rev-vdW-DF2 gives Mo2SSe3 in #156 (ε_biax = -1.5% in the (0001) plane) (remark: without LO-TO splitting) a highest optical phonon frequency at Γ of 431 cm-1.
PET-MAD-S 1.6 (machine-learned potential) predicts that AgCu2GaS4 in #31 (remark: without LO-TO splitting) has a highest optical phonon frequency at Γ of 342 cm-1.
PET-OMat-S+D3(BJ) (machine-learned potential) predicts that C9H5N in #2 (at a pressure of 1 GPa) (remark: without LO-TO splitting) has a highest optical phonon frequency at Γ of 3157 cm-1.
DFT-PBEsol gives NbRuIrCu in #47 (remark: without LO-TO splitting) a highest optical phonon frequency at Γ of 228 cm-1.
DFT-PBEsol predicts that NaScS2 in #166 ([11-20] axis strained uniaxially by -1.5%) (remark: without LO-TO splitting) has a highest optical phonon frequency at Γ of 345 cm-1.
SevenNet-0 (machine-learned potential) gives ZnAl5 in #65 (remark: without LO-TO splitting) a highest optical phonon frequency at Γ of 225 cm-1.
PET-OMat-S (machine-learned potential) gives Ti2RhAl5 in C2/m (remark: without LO-TO splitting) a highest optical phonon frequency at Γ of 374 cm-1.
PET-OMAD-S (machine-learned potential) predicts that W2AlInSe8 in #8 (remark: without LO-TO splitting) has a highest optical phonon frequency at Γ of 307 cm-1.